DFT results

orthorhombic YIr (Cmcm) by r2SCAN → D<sub>calc</sub> 10.77 g/cc, ΔE vs. competing phases 60 meV per atom, atomisation energy per atom 6.43 eV/atom, DOS at E<sub>F</sub> 0.26 per eV per atom
zeta-V2O5 (C2/m) by r2SCAN+U → D<sub>calc</sub> 3.46 g/cc, ΔE vs. competing phases 33 meV per atom [experimental value: V2O5 (Pmmn): density 3.35 g/cm³ (298 K)]